DFT results

* a-InZnO (In:Zn = 1:3), Zn atom (bonded to 4 O; 3.66 Å from the defect) at an O vacancy holding one H (charge -1; as H on metal; the missing O was bonded to 1 In and 3 Zn; nearest metals Zn at 1.5 Å, Zn at 1.9 Å, In at 2.2 Å, Zn at 2.7 Å and Zn at 2.9 Å): LAK on r2SCAN geometries (remark: such values missed their lab check; a learned potential made the glass; it may ionize in a larger cell; metals trap two of the electrons, and in HSE06 such forms are almost never as stable as charge +1) quadrupole coupling C_Q of ⁶⁷Zn 23.3 MHz
* a-GaZnO (Ga:Zn = 2:1), Zn atom (bonded to 4 O; 3.92 Å from the defect) at interstitial H (charge -1; as a hydroxyl; nearest metals Zn at 2.3 Å, Ga at 2.5 Å, Ga at 3.1 Å, Zn at 3.4 Å and Ga at 3.4 Å): HSE06 on r2SCAN geometries (remark: such values missed their lab check; a learned potential made the glass; metals trap two of the electrons) quadrupole coupling C_Q of ⁶⁷Zn 12.0 MHz
* a-GaZnO (Ga:Zn = 1:5), Zn atom (bonded to 4 O; 2.74 Å from the defect) at interstitial H (charge -1; as a hydroxyl; nearest metals Zn at 2.3 Å, Zn at 2.4 Å, Zn at 2.5 Å, Ga at 2.5 Å and Zn at 2.7 Å): HSE06 on r2SCAN geometries (remark: such values missed their lab check; a learned potential made the glass; metals trap two of the electrons, and in HSE06 such forms are almost never as stable as charge +1; includes a lasting rearrangement of the glass) quadrupole coupling C_Q of ⁶⁷Zn 16.6 MHz
* amorphous 1:1:2 indium-gallium-zinc oxide, Zn atom (bonded to 5 O at 2.02 to 2.31 Å), defect-free, quenched sample 8: r²SCAN (remark: such values missed their lab check; a learned potential made the glass) quadrupole coupling C_Q of ⁶⁷Zn 22.6 MHz, field-gradient asymmetry η 0.48
* amorphous In-Zn oxide (In:Zn = 5:1), Zn atom (bonded to 4 O; 3.43 Å from the defect) at interstitial H (charge -1; as a hydroxyl; nearest metals Zn at 2.5 Å, In at 2.7 Å, In at 2.9 Å, In at 2.9 Å and In at 3.1 Å): LAK on r2SCAN geometries (remark: such values missed their lab check; a learned potential made the glass; it may ionize in a larger cell; metals trap two of the electrons, and in HSE06 such forms are almost never as stable as charge +1; includes a lasting rearrangement of the glass) quadrupole coupling C_Q of ⁶⁷Zn -24.5 MHz
* amorphous 1:1:4 indium-gallium-zinc oxide, Zn atom (bonded to 3 O; to 4 O without the defect; 1.65 Å from the defect) at an O vacancy (charge 0; the missing O was bonded to 1 In and 3 Zn; nearest metals Zn at 1.5 Å, Zn at 1.6 Å, Zn at 1.6 Å, In at 2.4 Å and Zn at 3.6 Å): r²SCAN (remark: such values missed their lab check; a learned potential made the glass) quadrupole coupling C_Q of ⁶⁷Zn -22.9 MHz, field-gradient asymmetry η 0.83
* amorphous In-Zn oxide (In:Zn = 1:5), Zn atom (neighbours O at 1.95, 1.95, 1.98 and 2.17 Å; nearest metal Zn at 2.86 Å; 2.96 Å from the defect) at interstitial H (charge +1; as a hydroxyl; nearest metals Zn at 2.4 Å, Zn at 2.5 Å, Zn at 2.5 Å, Zn at 2.6 Å and In at 2.7 Å): LAK on r2SCAN geometries (remark: such values missed their lab check; a learned potential made the glass) quadrupole coupling C_Q of ⁶⁷Zn 16.0 MHz, field-gradient asymmetry η 0.55
* a-InZnO (In:Zn = 2:1), Zn atom (bonded to 4 O at 1.91 to 2.05 Å), defect-free, quenched sample 7: r²SCAN (remark: such values missed their lab check; a learned potential made the glass) quadrupole coupling C_Q of ⁶⁷Zn -13.5 MHz, field-gradient asymmetry η 0.66
* a-InZnO (In:Zn = 1:2), Zn atom (bonded to 4 O at 1.91 to 2.00 Å), defect-free, quenched sample 7: r²SCAN (remark: such values missed their lab check; a learned potential made the glass) quadrupole coupling C_Q of ⁶⁷Zn 20.9 MHz, field-gradient asymmetry η 0.54
* a-GaZnO (Ga:Zn = 1:2), Zn atom (neighbours O at 1.89, 1.97, 2.01 and 2.02 Å; nearest metal Zn at 2.80 Å; 3.1 Å from the defect) at interstitial H (charge +1; as a hydroxyl; nearest metals Ga at 2.4 Å, Zn at 2.4 Å, Zn at 2.5 Å, Zn at 2.9 Å and Zn at 3.0 Å): r²SCAN (remark: such values missed their lab check; a learned potential made the glass; includes a lasting rearrangement of the glass) quadrupole coupling C_Q of ⁶⁷Zn -21.5 MHz, field-gradient asymmetry η 0.86
* a-GaZnO (Ga:Zn = 1:1), Zn atom (bonded to 4 O; 2.95 Å from the defect) at an O vacancy (charge +2; the missing O was bonded to 2 Ga and 1 Zn; nearest metals Zn at 2.5 Å, Ga at 2.9 Å, Ga at 2.9 Å, Zn at 2.9 Å and Ga at 3.1 Å): HSE06 on r2SCAN geometries (remark: such values missed their lab check; a learned potential made the glass; includes a lasting rearrangement of the glass; the sign means little, as η is near 1) quadrupole coupling C_Q of ⁶⁷Zn -24.7 MHz
* amorphous In-Ga-Zn oxide (In:Ga:Zn = 2:1:3), Zn atom (bonded to 4 O; 3.86 Å from the defect) at an O vacancy holding one H (charge +1; as H on metal; the missing O was bonded to 3 In and 1 Zn; nearest metals In at 2.0 Å, In at 2.1 Å, Zn at 2.5 Å, In at 2.6 Å and Zn at 3.2 Å): LAK on r2SCAN geometries (remark: such values missed their lab check; a learned potential made the glass) quadrupole coupling C_Q of ⁶⁷Zn 22.7 MHz
* a-InZnO (In:Zn = 1:1), Zn atom (bonded to 4 O at 1.88 to 2.14 Å), defect-free, quenched sample 5: HSE06 on r2SCAN geometries (remark: such values missed their lab check; a learned potential made the glass) quadrupole coupling C_Q of ⁶⁷Zn 26.9 MHz
* amorphous 5:1:6 indium-gallium-zinc oxide, Zn atom (bonded to 4 O; 3.77 Å from the defect) at an O vacancy holding one H (charge -1; as H on metal; the missing O was bonded to 2 In and 1 Ga; nearest metals Ga at 1.6 Å, In at 1.7 Å, In at 2.4 Å, Zn at 3.3 Å and Zn at 3.7 Å): LAK on r2SCAN geometries (remark: such values missed their lab check; a learned potential made the glass; it may ionize in a larger cell; metals trap two of the electrons, and in HSE06 such forms are almost never as stable as charge +1) quadrupole coupling C_Q of ⁶⁷Zn 21.2 MHz
* amorphous 1:2:1 indium-gallium-zinc oxide, Zn atom (bonded to 4 O; 3.27 Å from the defect) at interstitial H (charge -1; as a hydroxyl; nearest metals Ga at 2.3 Å, Ga at 2.3 Å, Zn at 2.8 Å, Zn at 3.0 Å and In at 3.0 Å): r²SCAN (remark: such values missed their lab check; a learned potential made the glass; metals trap two of the electrons, and in HSE06 such forms are almost never as stable as charge +1; includes a lasting rearrangement of the glass) quadrupole coupling C_Q of ⁶⁷Zn 17.8 MHz, field-gradient asymmetry η 0.71
* amorphous 4:1:1 indium-gallium-zinc oxide, Zn atom (bonded to 4 O; 3.44 Å from the defect) at an O vacancy (charge 0; the missing O was bonded to 3 In; nearest metals In at 1.7 Å, In at 2.1 Å, In at 2.5 Å, In at 3.1 Å and In at 3.1 Å): r²SCAN (remark: such values missed their lab check; a learned potential made the glass; it may ionize in a larger cell) quadrupole coupling C_Q of ⁶⁷Zn -23.5 MHz, field-gradient asymmetry η 0.51